Computed values

r2SCAN+rVV10 run on Sb3 Sc1 Se6 [R-3m], ordered R3m structure with 0% unlike-atom pairs finished: configurational energy relative to the ordered R3m structure containing 17% unlike pairs = 1.405 meV atom⁻¹